Calculated properties

Task: estimate the MPB, on r2SCAN with the gap of HSE06 result for monoclinic bismuth magnesium titanate [#14].
Answer: smallest distance between the centers of two waveguides for 450 nm light 475 nm

Task: estimate the MPB, on r2SCAN with the gap of HSE06 result for rutile-type ZrO2 [P42/mnm].
Answer: smallest distance between the centers of two waveguides for 450 nm light 695 nm